Computed values

α-cristobalite SiO2(101) with 4.9 single silanols per nm², surface O atom (bonded to H and Si, and to V of the adsorbate; level with the adsorbate-free surface's top heavy atom) beside the adsorbed product of the step O-VO(OiPr)2* + H → O-VO(OiPr)* + iPrOH (earlier: VO(OiPr)3 binds at O-H and loses OiPr as iPrOH), coverage 0.61 per nm² by r2SCAN ΔSCF on r2SCAN+rVV10 geometries (remark: its lab check passed, but had no case like this; the product may have lower forms) => O 1s binding energy (referenced to the vacuum level of the adsorbate-free surface, calibrated to one measured line) 539.72 eV, ΔBE(O 1s) vs. the substrate peak 1.75 eV, O 1s XPS shift due to initial-state effects, measured from the substrate's own peak 1.56 eV, O 1s core-level shift from the substrate line (final-state part only) 0.19 eV
hydroxylated monoclinic HfO2(001), with 7.6 bridging OH per nm², surface O atom (bonded to H and 2 Hf, and to Al of the adsorbate; 0.1 Å above the adsorbate-free surface's top heavy atom) beside the adsorbed product of the step O-H* + AlCl3 → O-AlCl2* + HCl, coverage 0.95 per nm² by PBEsol ΔSCF on r2SCAN+rVV10 geometries (remark: its lab check passed, but had no case like this; the product may have lower forms) => O 1s binding energy (referenced to the vacuum level of the adsorbate-free surface, calibrated to one measured line) 537.41 eV, ΔBE(O 1s) vs. the substrate peak 2.01 eV